Simulation summary

Compound	Case	Method	Remark	Result
isolated In adatom at the B-type step (triangular microfacet) on Ag(111)	-	transition-state theory on RPBE with r2SCAN+rVV10's prefactor	the same calculation in r2SCAN+rVV10 missed its lab check on barriers; the prefactor is assumed, and may be tenfold off; only a scale, as the barrier is under 3 kT	rate per path of descending the step by exchange (250 °C) 1e+11 s⁻¹; rate per path of descending the step by exchange (400 °C) 1.7e+11 s⁻¹
HI adsorbed on Ir(111) precovered with 2.5 Me-amd per nm²	1.61 nm² cell, Me-amd: N,N'-dimethylacetamidinate	rev-vdW-DF2	-	net Bader charge on the adsorbate -0.07 e; work function change on adsorption 0.11 eV; highest harmonic wavenumber of the adsorbate 1833 cm-1